Computed values

## θ-Al2O3 (C2/m, monoclinic), H interstitial, charge 0, spin 1/2, about Cs symmetry, nucleus: Al with 6 O at 1.85 to 2.01 Å, 4.01 Å from the atom with the most spin, mean of 2 alike
PBEsol on HSE06 geometries results
remark: this charge is never the stable one; the isotropic part lacks core polarization
isotropic ²⁷Al HFCC: 22.1 MHz
²⁷Al anisotropic hyperfine constant b (A∥ = a + 2b): 1.41 MHz

## wurtzite AlN, aluminum–nitrogen divacancy, charge +3, spin 3/2, about Cs symmetry, nucleus: Al with 4 N at 1.87 to 1.89 Å, 1.89 Å from the atom with the most spin, mean of 2 alike, the lower in isotropic coupling's size of 2 such
DD-PBE0 on HSE06 geometries results
remark: a state with opposed spins is lower; the ground state is unsure; the isotropic part lacks core polarization
isotropic ²⁷Al HFCC: -9.23 MHz
²⁷Al anisotropic hyperfine constant b (A∥ = a + 2b): 0.34 MHz